DFT results

KNO₃ (Pmmn), initial symmetry P21/c
functional: DFT-LDA
energy relative to the Pnma structure: -1.79 meV/atom

HfTiC₂ (P-6m2)
functional: r²SCAN
remark: doubtful: it includes the strain energy of another functional's geometry
formation energy: -0.88 eV per atom

YBi₂O₄Cl (P4/mmm), +2.25% biaxial strain parallel to (110), zero out-of-plane strain
functional: GGA-PBEsol
remark: without LO-TO splitting
highest zone-center phonon: 519 cm⁻¹

YGaAlN₃ (Cm), Cm ordering, 29% unlike pairs
functional: PW91
remark: doubtful: it includes the strain energy of another functional's geometry
energy relative to the Cm order with 57% unlike pairs: -0.378 meV/atom